First-principles data

compound  symmetry  case  theory  remark  net unpaired spin inside the atomic Voronoi polyhedron [electrons]
diamond cubic Si  Fd-3m  interstitial Tc, charge -1, spin 1, about Td symmetry, nucleus: Si with 4 Si at 2.35 to 2.36 Å, 4.49 Å from the atom with the most spin, mean of 12 alike  DD-PBE0 on HSE06 geometries  sensitive to the k-mesh  0.011
4H-silicon carbide  P63mc  substitutional Cl on the C site (Cl(C)), 4H polytype, charge 0, spin 1/2, on the hexagonal site of C, about Cs symmetry, nucleus: Si with 4 C at 1.89 to 1.90 Å and 1 Si at 2.64 Å, 2.64 Å from the atom with the most spin  DD-PBE0 on HSE06 geometries  -  0.056